formula  functional  remark  result  measured
monolayer HfS2 on Ag(111)  r2SCAN+rVV10  -  unrelaxed work of adhesion 0.740 J/m^2; sheet-to-surface distance 2.559 Å; work function Φ of the contact 4.473 eV; change in E_vac after adding the 2D layer 0.554 eV  -
Ni₂Si(100) [Pnma] on Al₄C₃(0001) [R3̄m]  r2SCAN+rVV10  -  smallest cross-interface atomic separation 2.04 Å; potential step due to the interface dipole 1.08 eV  -
2L-NiPS₃  r2SCAN+rVV10  -  out-of-plane interlayer stiffness 58.2 GPa/nm; interlayer sliding stiffness 14.1 GPa/nm; interlayer gap d_gap (nucleus to nucleus) 3.300 Å  -
KTaO₃–LaAlₓSc₁₋ₓO₃ (x = 0.25) heterointerface, coherently strained to (001)-oriented KTaO₃  a dielectric-dependent hybrid+SOC  this method failed a lab check: barrier for electrons  conduction band lineup (second layer measured from the first layer) 2.595 eV  -
NiSi2 on Si(001), with segregated Te  r²SCAN  -  interfacial energy σ 1.02 J/m^2  -
I-42d CuBS2(110) on Pnnm RuAs2(010)  r2SCAN+rVV10 with HSE06 band edges  -  valence band lineup (film measured from the substrate) -0.58 eV; conduction band lineup (film measured from the substrate) 1.16 eV  -
Ni(001)/tetragonal zirconia-structured ZrO₂(101)  r2SCAN+rVV10  this method failed a lab check: a work of adhesion's change between two substrates  interfacial cleavage energy 1.68 J/m^2; metal–substrate work of adhesion Wa (not exceeding 2σ_metal) 1.68 J/m^2; wetting angle 115 degrees  Ni on ZrO2: work of adhesion 0.9 J/m² (liquid metal)
V3Si on Ge(110)  r²SCAN  -  interfacial energy σ 0.84 J/m^2  -
LaAlO₃(110) [Pm3̄m] grown on Ge₂Sb₂Te₅(0001) [P3̄m1]  r2SCAN+rVV10 with HSE06 band edges  -  valence band lineup (film measured from the substrate) -2.78 eV; conduction band lineup (film measured from the substrate) 1.75 eV  -
SrMoO₄(001) [I4₁/a] on CaZnF₄(001) [I4₁/a]  r2SCAN+rVV10  -  work of separation (WoS) 1.39 J/m^2; smallest cross-interface atomic separation 2.43 Å; potential step due to the interface dipole -0.39 eV  -
R-3c LaAlO3(10-14), distorted by relaxation, on P42/mnm IrO2(100)  r2SCAN+rVV10  this method missed its lab check  optical dielectric constant of the film along the surface normal 4.42  -
I-42d ZnSnSb2(110) on F-43m InAs(110)  r2SCAN+rVV10 with dielectric-dependent hybrid r2SCAN band edges  not checked against measurements  valence band lineup (film measured from the substrate) 0.61 eV; conduction band lineup (film measured from the substrate) 0.64 eV  -
Pnma GaO2H(100) on P42/mnm SnO2(110)  r2SCAN+rVV10 with HSE06 band edges  -  valence band lineup (film measured from the substrate) 0.00 eV; conduction band lineup (film measured from the substrate) 2.68 eV  -
ZnS₁₋ₓSeₓ (x = 0.5625)–ZnSe heterointerface, coherently strained to (001)-oriented ZnSe  HSE06+SOC  -  conduction band lineup (second layer measured from the first layer) -0.063 eV; valence band lineup (first layer measured from the second layer) -0.162 eV; calculated band gap of the first layer 2.549 eV; calculated band gap of the second layer 2.323 eV  -
Ni(111) on MoO2(100) (tugarinovite structure)  r2SCAN+rVV10  -  separation between the metal and substrate slabs 1.66 Å  -
Bi₂GeTe₄(0001) [R3̄m] grown on PbF₂(111) [Fm3̄m]  r2SCAN+rVV10 with HSE06 band edges  -  valence band lineup (film measured from the substrate) 2.60 eV  -